First-principles data

wurtzite MgSe in P63mc, Se vacancy by the study of a defect in DD-RSH-CAM (with r2SCAN+rVV10's lattice and size correction) -> defect acceptor level above the VBM (DD-RSH-CAM) 4.52 eV, DD-RSH-CAM depth of the defect's deepest level from the nearer band edge 1.85 eV, anion-vacancy donor transition level below EC calculated with DD-RSH-CAM 1.85 eV
HgRh2S4 in Fd-3m, sulfur-site vacancy (V_S) by the study of a defect in DD-RSH-CAM (in r2SCAN's lattice) -> defect acceptor level above the VBM (DD-RSH-CAM) 1.39 eV, DD-RSH-CAM depth of the defect's deepest level from the nearer band edge 0.37 eV, anion-vacancy donor transition level below EC calculated with DD-RSH-CAM 1.50 eV
GeAsSe in Pnna, hydrogen in an interstitial position (H_i) by the study of a defect in DD-RSH-CAM (with r2SCAN+rVV10's lattice and size correction) -> defect acceptor level above the VBM (DD-RSH-CAM) 1.88 eV, DD-RSH-CAM depth of the defect's deepest level from the nearer band edge 0.68 eV, EC − ED of interstitial hydrogen (DD-RSH-CAM) 0.68 eV, H⁺ interstitial formation energy for EF at the top of the valence band (DD-RSH-CAM, chemical potential set by H2 gas) -0.02 eV
Cu2Nb8O21 in C2/m, copper-site vacancy (V_Cu) by the study of a defect in DD-RSH-CAM (with r2SCAN's lattice and size correction) -> defect acceptor level above the VBM (DD-RSH-CAM) 2.31 eV, DD-RSH-CAM depth of the defect's deepest level from the nearer band edge 0.88 eV